SrCaTi2N4 (P4mm), neutral Ti vacancy (site 1 of 2), 32-atom cell, from the pure elements by SevenNet-l3i5 (machine-learned potential) → defect formation energy 9.80 eV
rhombohedral Ga4NiRh2La (R-3m), neutral missing La atom (v_La), 32-atom cell, chemical potentials of the pure elements by PET-OMat-S (machine-learned potential) → defect formation energy 3.35 eV
orthorhombic Pt2ZrMg3 (Pmc2_1), neutral missing Mg atom (v_Mg) (next to 8 Mg, 5 Pt and 2 Zr), 24-atom cell, chemical potentials of the pure elements by HSE06 hybrid DFT (remark: doubtful: it includes the strain energy of another functional's geometry) → defect formation energy 2.10 eV
trigonal Zr3S4Te2 (P3m1), neutral missing S atom (v_S) (site 2 of 4), 36-atom cell, chemical potentials of the pure elements by TM (remark: doubtful: it includes the strain energy of another functional's geometry) → defect formation energy 4.05 eV
In3GaAl2As6 (Cm), neutral Ga-on-Al antisite (site 1 of 2), 36-atom cell, from the pure elements by r2SCAN meta-GGA → defect formation energy 0.38 eV
trigonal ordered GaP0.25As0.75 (P3m1), neutral missing Ga atom (v_Ga) (site 4 of 8), 48-atom cell, chemical potentials of the pure elements by DFT (PBEsol) (remark: doubtful) → defect formation energy 4.12 eV
tetragonal PdRb2F5 (P4/mmm), neutral F self-interstitial (F_i), 32-atom cell, chemical potentials of the pure elements by PET-MAD-S 1.6 (machine-learned potential) → defect formation energy -1.20 eV
Mn6Ge2P (P-62m), neutral Ge vacancy, 27-atom cell, from the pure elements by r2SCAN meta-GGA → defect formation energy 2.25 eV
Ir3Cu (C2/m), neutral Ir vacancy (next to 3 Cu and 9 Ir), 36-atom cell, Ir-rich by r2SCAN meta-GGA → defect formation energy 2.08 eV
tetragonal ZnAuMg2Ba (I4mm), neutral missing Mg atom (v_Mg), 25-atom cell, chemical potentials of the pure elements by DFT (PBEsol) → defect formation energy 1.16 eV
rhombohedral CuAg2Co2 (R3m), neutral missing Co atom (v_Co) (next to 6 Ag and 6 Co), 35-atom cell, chemical potentials of the pure elements by SOGGA11 (remark: doubtful: it includes the strain energy of another functional's geometry) → defect formation energy 0.64 eV
Pt3Ni5GeSi3 (Pm), neutral Pt vacancy (10-fold site), 24-atom cell, from the pure elements by r2SCAN meta-GGA (remark: doubtful: a label or description may not fit the structure that was computed) → defect formation energy 1.34 eV
orthorhombic Cu10ZrSr (Pmmm), neutral H interstitial (H_i), 24-atom cell, chemical potentials of the pure elements by HSE06 hybrid DFT (remark: doubtful: it includes the strain energy of another functional's geometry) → defect formation energy -0.34 eV
monoclinic Ga6Ag5Mg (C2/m), neutral missing Ga atom (v_Ga) (site 2 of 2), 36-atom cell, chemical potentials of the pure elements by PET-OMAD-S (machine-learned potential) → defect formation energy 0.35 eV
orthorhombic AlZn2Ag4 (Cmmm), neutral missing Ag atom (v_Ag) (10-fold site), 28-atom cell, chemical potentials of the pure elements by HSE06 hybrid DFT (remark: doubtful: it includes the strain energy of another functional's geometry) → defect formation energy 0.64 eV
tetragonal CoFeLaB2 (I-4m2), neutral missing La atom (v_La), 25-atom cell, chemical potentials of the pure elements by AM05 (remark: doubtful: it includes the strain energy of another functional's geometry) → defect formation energy 4.15 eV
trigonal Ti3ZrC2Se2 (P3m1), neutral Se-on-Ti antisite defect (Se_Ti) (site 1 of 3), 32-atom cell, chemical potentials of the pure elements by HSE06 hybrid DFT (remark: doubtful: it includes the strain energy of another functional's geometry) → defect formation energy 6.19 eV
Hf3SnN2 (P63/mmc), neutral N vacancy, 36-atom cell, from the pure elements by r2SCAN+SOC (remark: doubtful: it includes the strain energy of another functional's geometry) → defect formation energy 3.55 eV
orthorhombic Cu2Pt2La3Ge4 (Immm), neutral missing La atom (v_La) (14-fold site), 33-atom cell, chemical potentials of the pure elements by r2SCAN meta-GGA → defect formation energy 4.23 eV
monoclinic TiNb5C6 (C2/m), neutral missing Nb atom (v_Nb) (site 3 of 3), 36-atom cell, chemical potentials of the pure elements by HSE06 hybrid DFT (remark: doubtful: it includes the strain energy of another functional's geometry) → defect formation energy 5.58 eV
monoclinic CuAg2FrSe2 (C2/m), neutral missing Fr atom (v_Fr), 24-atom cell, chemical potentials of the pure elements by r2SCAN meta-GGA → defect formation energy 3.56 eV
trigonal Bi4Sb2Se3Te6 (P3m1), neutral Bi-on-Sb antisite defect (Bi_Sb) (next to 3 Se and 3 Te), 60-atom cell, chemical potentials of the pure elements by SCAN+rVV10 (remark: doubtful: it includes the strain energy of another functional's geometry) → defect formation energy -0.18 eV
triclinic ZnHg2Cd5S8 (P1), neutral Hg-on-Cd antisite defect (Hg_Cd) (site 4 of 5), 32-atom cell, chemical potentials of the pure elements by HSE06 hybrid DFT → defect formation energy 1.09 eV
rhombohedral Al4AgCo2 (R-3m), neutral missing Ag atom (v_Ag), 28-atom cell, chemical potentials of the pure elements by MS0 (remark: doubtful: it includes the strain energy of another functional's geometry) → defect formation energy 0.81 eV
monoclinic SnGe2Si9 (Cm), neutral Sn self-interstitial (Sn_i), 36-atom cell, chemical potentials of the pure elements by DFT (PBEsol) → defect formation energy 3.27 eV
tetragonal ordered GaAs0.8Sb0.2 (I-4m2), neutral missing As atom (v_As) (site 1 of 2), 30-atom cell, chemical potentials of the pure elements by DFT (PBEsol) → defect formation energy 3.13 eV
orthorhombic Ni3Pt3Ge4 (Amm2), neutral missing Ge atom (v_Ge) (next to 4 Ni and 4 Pt), 30-atom cell, chemical potentials of the pure elements by TM (remark: doubtful: it includes the strain energy of another functional's geometry) → defect formation energy 2.40 eV
monoclinic Ga2Cu4LaCa2 (C2/m), neutral missing Cu atom (v_Cu) (10-fold site), 27-atom cell, chemical potentials of the pure elements by vdW-DF (remark: doubtful: it includes the strain energy of another functional's geometry) → defect formation energy 0.26 eV
rhombohedral NbHf2TiC4 (R3m), neutral Hf-on-Nb antisite defect (Hf_Nb), 32-atom cell, chemical potentials of the pure elements by r2SCAN meta-GGA → defect formation energy -0.78 eV
In2GaAl5N8 (Cm), neutral N vacancy (site 6 of 8), 32-atom cell, from the pure elements by r2SCAN+D3(BJ) (remark: doubtful: it includes the strain energy of another functional's geometry) → defect formation energy 5.55 eV
tetragonal Zn3GeSb4 (I-42m), neutral missing Zn atom (v_Zn) (site 2 of 2), 32-atom cell, chemical potentials of the pure elements by HSE06 hybrid DFT (remark: doubtful: it includes the strain energy of another functional's geometry) → defect formation energy 1.25 eV
tetragonal Au2Nb (I4/mmm), neutral missing Au atom (v_Au), supercell size: 27 atoms, chemical potential limit: Nb-rich by OFR2 (remark: doubtful: it includes the strain energy of another functional's geometry) → defect formation energy 1.56 eV